orthorhombic Fe2 Ni3 Rh3 in Pmmm was studied in DFT (r2SCAN), where its normalized volume derivative of the magnetic moment, (V/M)(dM/dV) equals 0.66 and its bulk modulus under hydrostatic loading equals 218 GPa.
Ag2In2GeS6 in Cc was studied in DFT (r2SCAN), where its average Bader volume per Ag atom equals 21.9 Å3, its average Bader volume per In atom equals 18.2 Å3, its average Bader volume per Ge atom equals 12.1 Å3 and its average Bader volume per S atom equals 27.9 Å3.
monoclinic Cu5 Zn2 in C2/c was studied in DFT (r2SCAN), where its imaginary part of the interband dielectric function at 0.5 eV equals 37, its imaginary part of the interband dielectric function at 0.75 eV equals 25, its imaginary part of the interband dielectric function at 1 eV equals 19, its imaginary part of the interband dielectric function at 1.25 eV equals 24, its imaginary part of the interband dielectric function at 1.5 eV equals 21 and its imaginary part of the interband dielectric function at 2 eV equals 6.0.
Within DFT (r2SCAN), cubic H6 Mg1 Rb2 Sr1 in Fm-3m is found to have a formation energy of -0.39 eV atom⁻¹.